VO2F (Cc) by r2SCAN -> energy separation ΔE to the next valence band 0.06 eV
Y3Mg3PdCuAl (P-6) by r2SCAN -> 4d orbital population per Y atom (occupied states) 2.2, occupied Y 4d band centre relative to EF -1.67 eV, 4d orbital population per Pd atom (occupied states) 9.3, occupied Pd 4d band centre relative to EF -3.44 eV, 3d orbital population per Cu atom (occupied states) 9.8, occupied Cu 3d band centre relative to EF -3.05 eV